HfSrSiO5 (space group C2/c, monoclinic) was studied in r2SCAN, where its hole eff. mass (c direction) equals 0.49 m_0 and its mh* (⊥ bc plane) equals 28 m_0.